DFT results

Compound	Space group	Theory	Remark	ΔH_mix relative to Ba2SiSe4 (P21/m) and Ba2SiS4 (P21/m) [meV per atom]
ordered Ba2SiSe0.5S3.5	P1, #1	rev-vdW-DF2	doubtful: it includes the strain energy of another functional's geometry	7.321